Computed values

monoclinic Pd48SiP15 (Cm, monoclinic)
functional: r2SCAN
bulk modulus B_0: 152 GPa

tetragonal CuZn2GaTe4 (I-42m, tetragonal)
functional: r2SCAN+rVV10
bulk modulus B_0: 55 GPa

GdNi2Zn3 (P6/mmm)
functional: r2SCAN
bulk modulus B_0: 116 GPa

monoclinic Al2Si2O5(OH)4 (Cc, monoclinic)
functional: r2SCAN+D4
bulk modulus B_0: 57 GPa
experiment: Al2Si2O5(OH)4 (kaolinite, P1): bulk modulus 47.9 GPa